Simulation summary

crystal  symmetry  case  functional  remark  result
CrFe3  Pm-3n  -  PET-OMat-S (machine-learned potential)  -  mean atomic volume 11.7 Å³/atom
PtSrBr6  R-3m  -  rVV10  -  mean atomic volume 32.8 Å³/atom
PdAgZnGa  F-43m  -  optB88-vdW  -  average DOS within approximately ±0.2 eV of the Fermi level 0.357 states/eV per atom; ⟨v_F⟩ 9.376 10⁵ m/s
HfSi3C4  P-43m  Imm2 order with 50% unlike pairs  evGW0@r2SCAN  -  calculated band gap 2.05 eV
Cu5Ge  C2/m  -  PBEsol  -  average DOS within approximately ±0.2 eV of the Fermi level 0.299 states/eV per atom
MnMoSe4  C2/m  at the lattice parameters of CrMnSe4  r2SCAN+rVV10  -  average DOS within approximately ±0.2 eV of the Fermi level 0.509 states/eV per atom; spin polarization ratio near the Fermi energy 48.17 %; highest spin magnetic moment among all atomic sites 3.529 Bohr magnetons
AlGa4InSb6  Pmm2  -  HSEsol  -  calculated band gap 0.72 eV
MgHg2STe2  I-4m2  -  PET-MAD-S 1.6 (machine-learned potential)  -  isotropic shear modulus μ (Hill approximation) 9.69 GPa; Young's modulus E in the Hill approximation 26.96 GPa; C11 62.22 GPa; C12 23.98 GPa; C13 37.23 GPa; C33 49.75 GPa
Nb7Ta3  C2/m  (010) plane strained biaxially by -0.5%  r2SCAN  -  mean atomic volume 17.9 Å³/atom
ZrHf2S4Te2  P3m1  -  LDA  doubtful: it includes the strain energy of another functional's geometry  E_form -1.40 eV per atom
Hf3B2  P4/mbm  -  HSE06  -  C33 249.9 GPa; C44 130.2 GPa; Poisson's ratio (Voigt–Reuss–Hill average) 0.262; v_L (polycrystal) 4.806 km s⁻¹; S-wave velocity of the polycrystalline material 2.731 km s⁻¹; Debye temperature from elastic constants 369.4 K
NiW2Ta3  Cmmm  -  r2SCAN  -  D_calc 16.63 g/cm³; mean nearest-neighbor separation 2.727 Å; unit cell dimension a 4.479 Å; unit cell dimension b 13.34 Å; lattice parameter c 3.240 Å; mean bond length between the W site and its 14 nearest neighbours 2.947 Å